At the DFT-r2SCAN level, O-segregated Cu(111)/wz-AlN(0001̄) coincidence interface, N-terminated (lowest-energy site, one solute atom per 0.72 nm², 13:9 surface unit cell match, twist angle 13.9°, AlN strain -2.2% and -2.2%) (remark: an idealized interface, with no sites tried inside the AlN; a lower, rearranged form isn't counted) shows a solute-to-nearest-Cu distance for the O solute of 1.95 Å, a q_Bader of the O solute of -1.08 e and an O solute Voronoi volume of 10.3 Å^3.